formula, case, method, remark, result
interstitial H in amorphous In-Zn oxide (In:Zn = 1:2), 156-atom sample no. 6, HSE06 (relaxed in HSE06), a learned potential made the glass; not checked against measurements; the RPA puts such levels lower in energy, "level depth EC − ε(+1/-1) with each charge at its own most stable site (charge -1 limited to the hydride form) -0.91 eV; defect level +1/-1 below EC (positive = below the CBM), with each charge state at its minimum-energy site -0.86 eV"
an interstitial O2 molecule in amorphous InGaZnO4 (cooled at 3 K/ps), "at a site beside a void where it rests at charge 0 as a triplet O2 molecule, with O bonded to In at 2.58 Å, and O bonded to no metal", HSE06 (relaxed in HSE06), "a learned potential made the glass; not checked against measurements, and a related check on crystals missed; one site in one model", transition level (0/2-) below Ec 0.84 eV; acceptor level (0/-) below Ec 0.98 eV; double acceptor level (-/2-) below Ec 0.70 eV
O at an interstitial site in amorphous In-Ga-Zn oxide (In:Ga:Zn = 3:2:1 at. ratio), "at a site where it rests at charge 0 as a peroxide ion, with O bonded to In at 2.11 Å, In at 2.34 Å, In at 2.56 Å, and O bonded to In at 2.17 Å, In at 2.26 Å, In at 2.31 Å", DD-PBE0, "a learned potential made the glass; not checked against measurements, and a related check on crystals missed; a single hole may be bound too weakly; one site in one model; includes a lasting rearrangement of the glass", acceptor level (0/-) below Ec 0.98 eV; double acceptor level (-/2-) below Ec 1.70 eV; acceptor level (0/-) above Ev 2.38 eV; double acceptor level (-/2-) above Ev 1.66 eV
substitutional nitrogen impurity (N_O) in an amorphous oxide of In and Ga in the atomic ratio 1:2, "at an O site originally bonded to Ga at 1.84 Å, In at 2.11 Å, In at 2.19 Å", HSE06, "a learned potential made the glass; not checked against measurements, and a related check on crystals missed; the RPA puts such levels lower in energy; one site in one model; includes a lasting rearrangement of the glass", transition level (+/-) below Ec 0.90 eV
interstitial H in amorphous In-Ga-Zn oxide (In:Ga:Zn = 3:1:1), 168-atom sample no. 2, HSE06, a learned potential made the glass; not checked against measurements; the RPA puts such levels lower in energy, level depth EC − ε(+1/-1) with each charge at its own most stable site (charge -1 limited to the hydride form) -1.09 eV
substitutional chlorine impurity (Cl_O) in an amorphous oxide of In and Zn in the atomic ratio 1:5, "at an O site originally bonded to Zn at 1.94 Å, Zn at 1.94 Å, Zn at 2.03 Å, Zn at 2.14 Å", r²SCAN, a learned potential made the glass; not checked against measurements; one site in one model; in a larger cell the conduction band may take its electrons; includes a lasting rearrangement of the glass, transition level (+/-) below Ec -1.53 eV
substitutional nitrogen impurity (N_O) in amorphous In-Ga-Zn-O of composition In:Ga:Zn = 5:1:6, "at an O site originally bonded to Zn at 2.02 Å, In at 2.14 Å, Zn at 2.24 Å, In at 2.36 Å", HSE06 (relaxed in HSE06), "a learned potential made the glass; not checked against measurements, and a related check on crystals missed; the RPA puts such levels lower in energy; one site in one model", transition level (+/-) below Ec 0.27 eV
substitutional nitrogen impurity (N_O) in amorphous In-Ga-Zn-O of composition In:Ga:Zn = 1:1:4, "at an O site originally bonded to Ga at 1.85 Å, Ga at 1.85 Å, Zn at 1.92 Å", HISS, "a learned potential made the glass; not checked against measurements, and a related check on crystals missed; a single hole may be bound too weakly; one site in one model", donor level (+/0) below Ec 1.52 eV; acceptor level (0/-) below Ec 0.98 eV; donor level (+/0) above Ev 1.76 eV; acceptor level (0/-) above Ev 2.30 eV
O at an interstitial site in amorphous In-Ga-Zn oxide (In:Ga:Zn = 3:1:2 at. ratio), "at a site where it rests at charge 0 as a peroxide ion, with O bonded to Ga at 1.86 Å, In at 2.27 Å, and O bonded to Zn at 2.02 Å, In at 2.32 Å", HSE06 (relaxed in HSE06), "a learned potential made the glass; not checked against measurements, and a related check on crystals missed; the RPA puts such levels lower in energy; one site in one model", transition level (0/2-) below Ec 0.51 eV
OH substituting for N in freestanding monolayer h-BN, -, r2SCAN+rVV10 + spin-orbit coupling, one charge is never the lowest in HSE06 (negative U); the conduction band edge is a weakly bound state; such values missed their lab check, double donor level (2+/+) below Ec 6.00 eV; donor level (+/0) below Ec 5.73 eV
O_i in a-Ga-Zn-O (Ga:Zn = 5:1), "at a site where it rests at charge 0 as a peroxide ion, with O bonded to Ga at 1.82 Å, and O bonded to Zn at 1.92 Å, Ga at 1.92 Å", DD-PBE0, "a learned potential made the glass; not checked against measurements, and a related check on crystals missed; one site in one model", transition level (0/2-) below Ec 2.27 eV; transition level (0/2-) above Ev 2.55 eV
substitutional nitrogen impurity (N_O) in an amorphous oxide of In and Zn in the atomic ratio 2:1, "at an O site originally bonded to In at 2.04 Å, In at 2.05 Å, In at 2.11 Å", r²SCAN, "a learned potential made the glass; not checked against measurements, and a related check on crystals missed; a single hole may be bound too weakly; one site in one model; includes a lasting rearrangement of the glass", donor level (+/0) below Ec 0.34 eV; donor level (+/0) above Ev 0.48 eV
substitutional chlorine impurity (Cl_O) in amorphous In-Ga-Zn-O of composition In:Ga:Zn = 1:2:1, mean over sites, r²SCAN, "a learned potential made the glass; not checked against measurements; some of its traps are shallow in r2SCAN, and may ionise in a larger cell", transition level (+/-) below Ec -0.84 eV
O at an interstitial site in amorphous In-Ga-Zn oxide (In:Ga:Zn = 10:1:1 at. ratio), "at a site where it rests at charge 0 as a peroxide ion, with O bonded to In at 2.09 Å, In at 2.24 Å, and O bonded to Zn at 2.06 Å, In at 2.14 Å", r²SCAN, "a learned potential made the glass; not checked against measurements, and a related check on crystals missed; the RPA puts such levels lower in energy; one site in one model", transition level (0/2-) below Ec 0.65 eV
O at an interstitial site in amorphous In-Ga-Zn oxide (In:Ga:Zn = 4:2:3 at. ratio), "at a site where it rests at charge 0 as a peroxide ion, with O bonded to Ga at 1.96 Å, In at 2.19 Å, and O bonded to In at 2.09 Å, Zn at 2.19 Å, In at 2.64 Å", HISS, "a learned potential made the glass; not checked against measurements, and a related check on crystals missed; a single hole may be bound too weakly; one site in one model; includes a lasting rearrangement of the glass", acceptor level (0/-) below Ec 1.21 eV; double acceptor level (-/2-) below Ec 1.66 eV; acceptor level (0/-) above Ev 2.11 eV; double acceptor level (-/2-) above Ev 1.65 eV
substitutional nitrogen impurity (N_O) in amorphous In-Ga-Zn-O of composition In:Ga:Zn = 1:4:1, "at an O site originally bonded to Ga at 1.83 Å, Ga at 1.87 Å, In at 2.25 Å", HSE06, "a learned potential made the glass; not checked against measurements, and a related check on crystals missed; a single hole may be bound too weakly; one site in one model", donor level (+/0) below Ec 1.62 eV; acceptor level (0/-) below Ec 0.83 eV; donor level (+/0) above Ev 1.58 eV; acceptor level (0/-) above Ev 2.37 eV
substitutional nitrogen impurity (N_O) in amorphous In-Ga-Zn-O of composition In:Ga:Zn = 2:1:1, "at an O site originally bonded to Zn at 1.94 Å, In at 2.12 Å, In at 2.14 Å, In at 2.19 Å", r²SCAN, "a learned potential made the glass; not checked against measurements, and a related check on crystals missed; a single hole may be bound too weakly; one site in one model", donor level (+/0) below Ec 0.71 eV; acceptor level (0/-) below Ec 0.73 eV; donor level (+/0) above Ev 0.54 eV; acceptor level (0/-) above Ev 0.52 eV
F on O's site in amorphous In-Zn oxide (In:Zn = 1:3), "at an O site originally bonded to Zn at 1.99 Å, Zn at 2.02 Å, In at 2.13 Å, In at 2.30 Å", HSE06 (relaxed in HSE06), a learned potential made the glass; not checked against measurements; one site in one model, transition level (+/-) below Ec -0.72 eV
H_i in a-In-Zn-O (In:Zn = 5:1), 174-atom sample no. 2, HSE06 (relaxed in HSE06), a learned potential made the glass; not checked against measurements; the RPA puts such levels lower in energy, "level depth EC − ε(+1/-1) with each charge at its own most stable site (charge -1 limited to the hydride form) -1.36 eV; defect level +1/-1 below EC (positive = below the CBM), with each charge state at its minimum-energy site -0.91 eV"
substitutional nitrogen impurity (N_O) in an amorphous oxide of In and Ga in the atomic ratio 2:1, "at an O site originally bonded to Ga at 1.92 Å, Ga at 1.93 Å, In at 2.12 Å, In at 2.17 Å", HSE06, "a learned potential made the glass; not checked against measurements, and a related check on crystals missed; the RPA puts such levels lower in energy; one site in one model", transition level (+/-) below Ec 0.94 eV
H at an interstitial site in amorphous In-Ga-Zn oxide (In:Ga:Zn = 5:1:3 at. ratio), 168-atom sample no. 5, HISS, a learned potential made the glass; not checked against measurements, "level depth EC − ε(+1/-1) with each charge at its own most stable site (charge -1 limited to the hydride form) -0.98 eV; defect level +1/-1 below EC (positive = below the CBM), with each charge state at its minimum-energy site -0.71 eV"
substitutional nitrogen impurity (N_O) in an amorphous oxide of In and Ga in the atomic ratio 3:1, "at an O site originally bonded to Ga at 1.84 Å, Ga at 1.98 Å, In at 2.24 Å, In at 2.43 Å", HSE06, "a learned potential made the glass; not checked against measurements, and a related check on crystals missed; the RPA puts such levels lower in energy; one site in one model", transition level (+/-) below Ec 0.28 eV
an O vacancy in amorphous In-Ga-Zn oxide (In:Ga:Zn = 1:1:2), 162-atom sample no. 7, r²SCAN, a learned potential made the glass; not checked against measurements; the RPA puts such levels lower in energy, "defect level +2/0 below EC (positive = below the CBM), with each charge state at its minimum-energy site -0.26 eV"
interstitial H in amorphous In-Ga-Zn oxide (In:Ga:Zn = 2:1:2), 161-atom sample no. 7, DD-PBE0, a learned potential made the glass; not checked against measurements, "level depth EC − ε(+1/-1) with each charge at its own most stable site (charge -1 limited to the hydride form) -0.73 eV; defect level +1/-1 below EC (positive = below the CBM), with each charge state at its minimum-energy site -0.23 eV"
F on O's site in amorphous In-Ga-Zn oxide (In:Ga:Zn = 1:3:6), "at an O site originally bonded to Zn at 1.92 Å, Zn at 1.97 Å, Ga at 2.03 Å, In at 2.23 Å", HSE06 (relaxed in HSE06), "a learned potential made the glass; not checked against measurements; one site in one model; the ion has left its site, so it's more like an interstitial near a neutral vacancy; a lower form of another sort isn't counted", transition level (+/-) below Ec -0.33 eV
missing oxygen atom in amorphous In-Ga oxide with an In-to-Ga atomic ratio of 1:5, 180-atom sample no. 7, HISS, a learned potential made the glass; not checked against measurements, "defect level +2/0 below EC (positive = below the CBM), with each charge state at its minimum-energy site 0.30 eV"
O-site F dopant in a-In2O3, "at an O site originally bonded to In at 2.13 Å, In at 2.14 Å, In at 2.31 Å, In at 2.34 Å", HSE06, "a learned potential made the glass; not checked against measurements; one site in one model; the ion has left its site, so it's more like an interstitial near a neutral vacancy", transition level (+/-) below Ec -0.54 eV
an interstitial O2 molecule in amorphous Ga-Zn oxide (Ga:Zn = 1:1), "at a site beside a void where it rests at charge 0 as a triplet O2 molecule, with O bonded to no metal, and O bonded to Zn at 2.39 Å", HSE06 (relaxed in HSE06), "a learned potential made the glass; not checked against measurements, and a related check on crystals missed; one site in one model", transition level (0/2-) below Ec 0.86 eV; acceptor level (0/-) below Ec 1.20 eV; double acceptor level (-/2-) below Ec 0.53 eV
interstitial O in amorphous Ga-Zn oxide (Ga:Zn = 2:1), "at a site where it rests at charge 0 as a peroxide ion, with O bonded to Ga at 1.92 Å, Zn at 1.96 Å, and O bonded to Ga at 1.87 Å", HISS, "a learned potential made the glass; not checked against measurements, and a related check on crystals missed; a single hole may be bound too weakly; one site in one model; a lower form of another sort isn't counted", acceptor level (0/-) below Ec 1.91 eV; double acceptor level (-/2-) below Ec 2.67 eV; acceptor level (0/-) above Ev 1.79 eV; double acceptor level (-/2-) above Ev 1.03 eV
O interstitial defect in amorphous Ga2O3, "at a site where it rests at charge 0 as a peroxide ion, with O bonded to Ga at 1.86 Å, Ga at 2.16 Å, and O bonded to Ga at 1.90 Å, Ga at 2.16 Å", HISS, "a learned potential made the glass; not checked against measurements, and a related check on crystals missed; one site in one model", transition level (0/2-) below Ec 1.69 eV; transition level (0/2-) above Ev 3.03 eV
O at an interstitial site in amorphous In-Ga-Zn oxide (In:Ga:Zn = 2:3:1 at. ratio), "at a site where it rests at charge 0 as a peroxide ion, with O bonded to Ga at 1.97 Å, In at 2.33 Å, In at 2.58 Å, and O bonded to In at 2.29 Å, In at 2.43 Å", HSE06 (relaxed in HSE06), "a learned potential made the glass; not checked against measurements, and a related check on crystals missed; the RPA puts such levels lower in energy; one site in one model", transition level (0/2-) below Ec 1.27 eV
substitutional nitrogen impurity (N_O) in amorphous In-Ga-Zn-O of composition In:Ga:Zn = 4:1:1, "at an O site originally bonded to In at 2.04 Å, In at 2.09 Å, In at 2.12 Å", DD-PBE0, "a learned potential made the glass; not checked against measurements, and a related check on crystals missed; a single hole may be bound too weakly; one site in one model", donor level (+/0) below Ec 0.92 eV; acceptor level (0/-) below Ec 0.40 eV; donor level (+/0) above Ev 2.11 eV; acceptor level (0/-) above Ev 2.63 eV